Simulation summary

With r2SCAN meta-GGA, we obtain for As2MoTi (P-3m1, #164) a shear modulus of 98 GPa and a Young's modulus of 241 GPa.